First-principles data

Within GGA-PBE, Ni-site Cu (Cu$_{Ni}$) in CsNiCl$_{3}$ (caesium nickel chloride) (P6$_{3}$/mmc) (dopant: Cu, 25%) is found to have a total spin moment m$_{s}$ of the cell of 7 μ_B and a highest spin magnetic moment among all atomic sites of 1.465 μ_B. a CsKBr$_{2}$(11-20) slab (P-3m1) (4.7 Å slab) was studied in GGA-PBEsol, where its ⟨d$_{NN}$⟩ equals 3.161 Å, its film thickness measured between the outermost atomic centers equals 2.456 Å and its closest atom–atom distance equals 3.092 Å. Au$_{2}$Ag$_{7}$Sn$_{3}$ (Amm2) was studied in GGA-PBE, where its volume per atom equals 20.3 Å³ per atom. A substitutional Bi atom (Bi$_{Ge}$) in simple cubic germanium (1 out of 32) was studied in BLYP (remark: doubtful: it includes the strain energy of another functional's geometry), where its substitution energy E$_{sub}$ equals 0.57 eV. an In$_{2}$NSb(11-20) slab (R3m) (3.9 Å slab) was studied in r²SCAN, where its E$_{vac}$ − E$_{VBM}$ equals 5.15 eV. A free-standing 2D crystal of Sc$_{2}$PCl$_{2}$I was studied in HSE, where its computed widest band gap in the vicinity of the Fermi level equals 1.738 eV and its computed HOMO-LUMO gap equals 1.738 eV. Within GGA-PBEsol, the neutral H interstitial (H$_{i}$) in gray antimony (Sb) (32-atom supercell, referenced to the pure elements) is found to have a formation energy of 0.97 eV. Within MACE-MPA-0 (machine-learned potential), a CdMnTe$_{2}$(11-20) slab (P-3m1) (8.1 Å slab) is found to have an E$_{surf}$ of 0.05 J/m2. Na2TaNbO6 (P4/mmm) was studied in GGA-PBE, where its computed band-gap energy equals 2.01 eV. Within PBE+D3(BJ), WMoS$_{2}$Se$_{2}$ (Cm) (remark: doubtful) is found to have an electron effective mass m* of 0.59 m₀. The neutral Li interstitial (Li$_{i}$) in InAl$_{5}$As$_{6}$ (P1) (24 atoms/cell) was studied in r²SCAN, where its maximum host-atom displacement equals 0.099 Å. Ni-site Pt (Pt$_{Ni}$) (site 1 of 3) in CoNi$_{3}$Si$_{4}$ (Pm) (1 out of 12) was studied in GGA-PBEsol, where its unit-cell parameter a equals 5.142 Å, its unit-cell edge length b equals 3.280 Å, its lattice constant c equals 5.652 Å, its doped-site bond distance d$_{avg}$, averaged over the 10 nearest neighbours equals 2.540 Å and its atomic volume change ΔΩ/Ω$_{0}$ equals 1.764 %. Ta6C5Si (C2/m) was studied in GGA-PBE, where its unit-cell parameter a equals 10.24 Å, its unit-cell edge length b equals 4.611 Å, its lattice constant c equals 6.516 Å, its density equals 13.36 g/cm3, its ⟨d$_{NN}$⟩ equals 2.225 Å and its lattice parameter β (conventional cell) equals 108.5 deg. a MoGeSi(010) slab (Cmmm) (4.0 Å slab) was studied in GGA-PBE, where its electronic density of states near the Fermi level (within about 0.2 eV) equals 1.309 states/eV per atom. Within MACE-MPA-0 (machine-learned potential), Li$_{16}$Nb$_{2}$P$_{8}$O (R-3) is found to have a bulk elastic modulus of 50 GPa. RuSi$_{2}$ (Fm-3m) was studied in GGA-PBEsol, where its unit-cell parameter a equals 5.629 Å, its density equals 5.857 g/cm3, its ⟨d$_{NN}$⟩ equals 2.437 Å and its average distance d$_{avg}$ from Ru to the 8 nearest atoms equals 2.437 Å.